Simulation summary

[rSCAN] Ge3Sn3N8 [R-3m], +1% (11-20) biaxial strain: effective mass of electrons = 0.14 m0
[PBEsol] Ge3Hf3N8 [R3]: effective mass of electrons = 0.31 m0
[GFN1-xTB (tight binding)] GeSi5N8 [I-4], [110] axis strained uniaxially by +0.75%: effective mass of electrons = 0.93 m0
[PBEsol] Cs3Rb5O4 [R3m]: effective mass of electrons = 0.35 m0
[PBE+D4] Ga2SeS [P-6m2]: effective mass of electrons = 0.16 m0
[optB88-vdW] SnGeSSe [Pmc2_1]: effective mass of electrons = 0.29 m0
[PBE] zirconium silicate [F-43m]: effective mass of electrons = 0.67 m0
[PBE] SrPbHfTiO6 [Pmm2], -3.6% uniaxial deformation along [100], cell otherwise fixed: effective mass of electrons = 0.82 m0